First-principles data

When rubidium tellurate (Rb2TeO4) in No. 121 is calculated with r2SCAN, the static εr is 4.1.
When La2AgAuIn2Ga4 in No. 5 (biaxial ε∥ = +1.6%, (001) plane) is calculated with r2SCAN, the longest Au bond length in the first coordination shell is 2.730 Å and the perpendicular strain ε⊥ along the (001) normal is -1.306 %.
We ran r2SCAN on Ca8SnGeP2 in No. 139 and found that its lattice parameter a is 7.093 Å, its c is 14.13 Å, its calculated density is 2.680 g cm⁻³, its average nearest-neighbour interatomic distance is 3.045 Å, its distance from calcium to the closest atom in its first coordination shell is 3.033 Å and its longest Ca bond length in the first coordination shell is 3.656 Å.
When Ca2AgCuP2 in No. 187 is calculated with HSE06, the single-crystal elastic constant C33 is 90.36 GPa, the single-crystal elastic constant C44 is 36.51 GPa, the ν_VRH is 0.242, the vL (polycrystal) is 5.404 km s⁻¹, the transverse elastic wave velocity in the polycrystal is 3.154 km s⁻¹ and the Debye temperature ΘD from the average sound velocity is 384.4 K.
We ran r2SCAN on ordered Ti0.75Zr0.25 in No. 65 (lattice fixed to that of Sc3Zr) (remark: doubtful) and found that its average nearest-neighbour interatomic distance is 3.229 Å and its mean distance d_avg of the 12 nearest atoms from the Ti site is 3.248 Å.
We ran vdW-DF3-opt1 on Ag2Si in No. 129 and found that its calculated energy gap is 0.00 eV.
We ran PBEsol+D3(BJ) on CaLa2Zn in No. 123 (biaxial ε∥ = +1.6%, (100) plane) and found that its average DOS within approximately ±0.2 eV of the Fermi level is 0.951 states/eV per atom, its Fermi velocity averaged over the Fermi surface is 2.510 10⁵ m/s, its E(ε) − E(0) is 1.772 meV per atom and its average in-plane normal stress (+ tensile, − compressive) is 0.661 GPa.
We ran PET-OMat-S (machine-learned potential) on LiSrAs in No. 194 and found that its bulk modulus B is 39 GPa.
When MgCdS2 in R3m is calculated with r2SCAN, the calculated density is 3.476 g cm⁻³, the average nearest-neighbour interatomic distance is 2.471 Å, the lattice parameter a is 4.080 Å, the c is 19.97 Å and the smallest separation between any cadmium atom and another atom is 2.531 Å.
We ran OFR2 on rhombohedral vanadium sesquioxide (-3.6% biaxial (10-10) strain at constant perpendicular cell length) and found that its average DOS within approximately ±0.2 eV of the Fermi level is 0.617 states/eV per atom, its spin polarization P close to the Fermi level is 32.48 % and its maximum local spin moment is 1.267 μB. When unstrained V2O3 (R-3c) is measured, the ordered moment is 1.2 μB (for V).
When CaLiBi in I4/mmm is calculated with TPSS, the calculated energy gap is 0.00 eV.
When Hf2MoIn in P4/mmm is calculated with optB86b-vdW, the E_form is -0.23 eV per atom.
When HfPtSi in Pnma is calculated with PBEsol, the bulk modulus B is 210 GPa.
We ran r2SCAN on Rh4As4Se3S in No. 146 and found that its E_form is -0.68 eV per atom.
We ran r2SCAN on ZrNb2Pd3Zn6 in No. 44 (remark: without LO-TO splitting) and found that its highest phonon wavenumber at q = 0 (without LO–TO splitting) is 232 cm-1.
When Zn7S4Se3 in No. 160 is calculated with PBEsol, the orientationally averaged effective hole mass (harmonic average) is 0.369 m0, the modulus of rigidity (Hill average) is 31.55 GPa, the Young's modulus (Voigt–Reuss–Hill average) is 82.59 GPa, the single-crystal elastic constant C11 is 116.9 GPa and the single-crystal elastic constant C12 is 54.53 GPa.